First-principles data

RbScGeBr3Cl3 [P1] was studied in mBEEF, where its E_mix (ref. RbScGeCl6 and RbScGeBr6, both P312) equals -1.798 meV/atom.